{"formula": "NbV2In", "sg": "P4/mmm", "xc": "r²SCAN", "imaginary part of the dielectric constant due to interband transitions at 3 eV": 25, "imaginary part of the dielectric constant due to interband transitions at 5 eV": 12}
{"formula": "Mg7Sn", "sg": "I4/mmm", "xc": "r²SCAN", "imaginary part of the dielectric constant due to interband transitions at 0.5 eV": 120, "imaginary part of the dielectric constant due to interband transitions at 0.75 eV": 79, "imaginary part of the dielectric constant due to interband transitions at 1 eV": 52, "imaginary part of the dielectric constant due to interband transitions at 1.25 eV": 34, "imaginary part of the dielectric constant due to interband transitions at 1.5 eV": 27, "imaginary part of the dielectric constant due to interband transitions at 2 eV": 17}
{"formula": "Sr2Au3Zn5", "sg": "P-4m2", "xc": "r²SCAN", "imaginary part of the dielectric constant due to interband transitions at 0.5 eV": 85, "imaginary part of the dielectric constant due to interband transitions at 0.75 eV": 50, "imaginary part of the dielectric constant due to interband transitions at 1 eV": 40, "imaginary part of the dielectric constant due to interband transitions at 1.25 eV": 32, "imaginary part of the dielectric constant due to interband transitions at 1.5 eV": 20, "imaginary part of the dielectric constant due to interband transitions at 2 eV": 15}
{"formula": "YCu4Ga8", "sg": "I4/mmm", "xc": "r²SCAN", "imaginary part of the dielectric constant due to interband transitions at 3 eV": 16, "imaginary part of the dielectric constant due to interband transitions at 5 eV": 7.2}
{"formula": "Hf2MoC3", "sg": "P-3m1", "xc": "r²SCAN", "imaginary part of the dielectric constant due to interband transitions at 0.5 eV": 6.8, "imaginary part of the dielectric constant due to interband transitions at 0.75 eV": 22, "imaginary part of the dielectric constant due to interband transitions at 1 eV": 63, "imaginary part of the dielectric constant due to interband transitions at 1.25 eV": 43, "imaginary part of the dielectric constant due to interband transitions at 1.5 eV": 27, "imaginary part of the dielectric constant due to interband transitions at 2 eV": 14}
{"formula": "Ag5Sb", "sg": "C2/m", "xc": "r²SCAN", "imaginary part of the dielectric constant due to interband transitions at 3 eV": 7.9, "imaginary part of the dielectric constant due to interband transitions at 5 eV": 4.4}
{"formula": "CaLa3Zn4", "sg": "P4/mmm", "xc": "r²SCAN", "imaginary part of the dielectric constant due to interband transitions at 3 eV": 6.0, "imaginary part of the dielectric constant due to interband transitions at 5 eV": 4.8}
{"formula": "MoPd4Pt5", "sg": "P4/mmm", "xc": "r²SCAN", "imaginary part of the dielectric constant due to interband transitions at 3 eV": 13, "imaginary part of the dielectric constant due to interband transitions at 5 eV": 5.3}
{"formula": "La2YPd9", "sg": "P4/mmm", "xc": "r²SCAN", "imaginary part of the dielectric constant due to interband transitions at 0.5 eV": 7.2, "imaginary part of the dielectric constant due to interband transitions at 0.75 eV": 1.6, "imaginary part of the dielectric constant due to interband transitions at 1 eV": 0.75, "imaginary part of the dielectric constant due to interband transitions at 1.25 eV": 0.55, "imaginary part of the dielectric constant due to interband transitions at 1.5 eV": 1.8, "imaginary part of the dielectric constant due to interband transitions at 2 eV": 20}
{"formula": "TmRhAl", "sg": "Pnma", "xc": "r²SCAN", "imaginary part of the dielectric constant due to interband transitions at 0.5 eV": 57, "imaginary part of the dielectric constant due to interband transitions at 0.75 eV": 41, "imaginary part of the dielectric constant due to interband transitions at 1 eV": 36, "imaginary part of the dielectric constant due to interband transitions at 1.25 eV": 33, "imaginary part of the dielectric constant due to interband transitions at 1.5 eV": 28, "imaginary part of the dielectric constant due to interband transitions at 2 eV": 14}
{"formula": "Rb3Ag2F6", "sg": "I4/mmm", "xc": "r²SCAN", "imaginary part of the dielectric constant due to interband transitions at 0.5 eV": 0.02, "imaginary part of the dielectric constant due to interband transitions at 0.75 eV": 2.2, "imaginary part of the dielectric constant due to interband transitions at 1 eV": 1.5, "imaginary part of the dielectric constant due to interband transitions at 1.25 eV": 0.32, "imaginary part of the dielectric constant due to interband transitions at 1.5 eV": 0.17, "imaginary part of the dielectric constant due to interband transitions at 2 eV": 0.30}
{"formula": "ScZr2Co3", "sg": "P4/mmm", "xc": "r²SCAN", "imaginary part of the dielectric constant due to interband transitions at 3 eV": 18, "imaginary part of the dielectric constant due to interband transitions at 5 eV": 11}